Calculated properties

crystal & case & theory & remark & adsorption energy (negative if bound) [eV] \\
\hline
HF adsorbed on α-cristobalite SiO$_{2}$(101) with 4.9 NH$_{2}$ per nm² & molecularly adsorbed at 0.61 per nm² & RPA+rSE@PBEsol//r2SCAN+rVV10 & not checked against measurements; the surface is metastable, as it has a lower form & -0.66 \\